Computed values

MnRhCl₆ (space group C2, monoclinic), 2D sheet, 1L
functional: r2SCAN+rVV10
net spin moment: 0.5 μ_B/atom

MnFe2Ni (space group I4/mmm), (100) surface, 6.9 Å film
functional: PBEsol
remark: doubtful
net spin moment: 1.3 μ_B/atom

In₂VO₅ (space group Cmcm, orthorhombic)
functional: LDA
net spin moment: 0.1 μ_B/atom

TlCoCl₃ (space group P6₃/mmc, hexagonal)
functional: r²SCAN
net spin moment: 0.6 μ_B/atom